Within LAK on r2SCAN geometries, an In atom (bonded to 5 O; 3.49 Å from the defect) at an O vacancy with one H 3.9 Å away (charge -1; as H on metal; the missing O was bonded to 2 In and 1 Zn; the metals nearest to the vacant site are Ga at 1.1 Å, Zn at 1.8 Å, Zn at 2.0 Å, In at 3.3 Å and Zn at 3.4 Å) in amorphous 3:1:1 indium-gallium-zinc oxide (remark: such values missed their lab check, which had only other elements; a learned potential made the glass; it may ionize in a larger cell; metals trap two of the electrons, and in HSE06 such forms are almost never as stable as charge +1) is found to have a quadrupole coupling C_Q of ¹¹⁵In of 141 MHz.
An O atom (bonded to 4 In; 2.58 Å from the defect) at an O vacancy (charge 0; the missing O was bonded to 2 In and 1 Ga; nearest metals In at 1.7 Å, Ga at 1.9 Å, In at 2.4 Å, In at 3.4 Å and In at 3.4 Å) in a-InGaO (In:Ga = 2:1) was studied in HSE06 on r2SCAN geometries (remark: such values missed their lab check; a learned potential made the glass; it may ionize in a larger cell; the sign means little, as η is near 1), where its quadrupole coupling C_Q of ¹⁷O equals 2.45 MHz.
platinum substituting for silicon with added hydrogen close to the interface between Si₃N₄ and Si(001) (3.9 Å from interface 1 on the Si side) was studied in TASK (remark: one site in one model; one charge is only metastable; not checked against measurements), where its transition level above valence band of Si (-1/-2) equals 1.18 eV.
The reaction OH* + H2O2 → OOH* + H2O (surface group's replacement) on OH-covered wurtzite ZnO(0001) with 5.6 bridging OH groups per nm² (A = 1.08 nm² per surface cell) was studied in HSE06-D3(BJ)//r2SCAN+rVV10 (remark: not checked against measurements; the polar slab has an unscreened field), where its adsorption energy before reaction (negative if bound) equals -1.53 eV.
Within r2SCAN, an O atom (bonded to 4 Zn; 3.29 Å from the defect) at interstitial H (charge -1; as a hydroxyl; nearest metals Zn at 2.5 Å, Zn at 2.5 Å, Zn at 2.5 Å, Zn at 2.8 Å and Ga at 3.2 Å) in amorphous 1:1:4 indium-gallium-zinc oxide (remark: such values missed their lab check; a learned potential made the glass; it may ionize in a larger cell; metals trap two of the electrons, and in HSE06 such forms are almost never as stable as charge +1) is found to have a quadrupole coupling C_Q of ¹⁷O of -1.50 MHz and a field-gradient asymmetry η of 0.72.
Within r2SCAN with a full core hole, an O atom (neighbours Ga at 1.89 Å (which has 4 O), Zn at 1.93 Å (3 O), Ga at 1.96 Å (5 O); 2.99 Å from the defect) at an O vacancy (charge 0; the missing O was bonded to 2 Ga and 1 Zn; nearest metals Ga at 1.5 Å, Ga at 1.6 Å, Zn at 1.9 Å, Ga at 3.5 Å and Zn at 3.5 Å) in amorphous 1:3:2 indium-gallium-zinc oxide (remark: such values missed their lab check; a learned potential made the glass) is found to have a shift of the onset of the O K-edge absorption (relative to the same atom without the defect) of -0.69 eV and a shift of the centroid of the O K-edge absorption (relative to the same atom without the defect) of 0.10 eV.
One He atom in amorphous phase of Sc₂O₃ (at rest in the lowest-energy site of one cell, centered 2.08 Å from the nearest atom of the pristine glass, shortest contact He–O 2.51 Å) was studied in r2SCAN+rVV10 (remark: a learned potential made the glass; bonds of the glass change), where its harmonic wavenumber of the guest with the glass held still (highest mode) equals 360 cm-1, its harmonic wavenumber of the guest with the glass held still (2nd highest mode) equals 200 cm-1 and its harmonic wavenumber of the guest with the glass held still (3rd highest mode) equals 180 cm-1.
Within rev-vdW-DF2, an ordered monolayer of the phosphonic acid C6H7O3P (R-PO(OH)2 → RPO3* + H2, R = phenyl) on bare Pt(111) (3.75 molecules per nm², 1 per cell) (remark: this kind of calculation missed its lab check; such tilts were far too large) is found to have a tilt of the tails from the surface normal of 2 degrees.
Within r2SCAN on r2SCAN+rVV10 geometries, a surface Co atom (bonded to 9 Co, and to C of the adsorbate; level with the adsorbate-free surface's top heavy atom) beside intact adsorbed benzotriazole on Co(0001) (clean surface) (at a coverage of 1.19/nm²) is found to have a Bader charge of Co (ground state) of 0.04 e, a Bader charge of Co (with the core hole, counting its charge) of -0.06 e, a local spin moment of Co (ground state) of 1.83 μB and a local spin moment of Co (with the core hole) of 0.48 μB.
V_Ga near the interface of SiO₂ on the polar faces of GaN (3.3 Å into GaN from interface 1, Ga-face GaN (0001) / SiO₂, 4-fold N coordination) was studied in HISS (remark: one site in one model; not converged with the cell's size; the same calculation in HSE06 missed its lab check), where its effective correlation energy U (charge -1) equals 0.61 eV and its effective correlation energy U (charge -2) equals 0.56 eV.
near-interface V_Al, SiO₂ on the polar faces of Al₀.₂₅Ga₀.₇₅N (1.4 Å inside Al₀.₂₅Ga₀.₇₅N from its N-polar (0001̄) interface with SiO₂ (interface 2), bonded to 4 N) was studied in r2SCAN (remark: one site in one model; the same calculation in HSE06 missed its lab check), where its effective correlation energy U (charge -2) equals 0.84 eV.
An O atom (bonded to 3 Ga; 2.70 Å from the defect) at an O vacancy (charge +2; the missing O was bonded to 1 In and 2 Ga; nearest metals Ga at 2.1 Å, Ga at 2.3 Å, In at 3.2 Å, In at 3.4 Å and Ga at 3.5 Å) in amorphous 1:2:1 indium-gallium-zinc oxide was studied in HSE06 on r2SCAN geometries (remark: such values missed their lab check; a learned potential made the glass; the structure isn't a minimum in HSE06; includes a lasting rearrangement of the glass; the sign means little, as η is near 1), where its quadrupole coupling C_Q of ¹⁷O equals -4.64 MHz.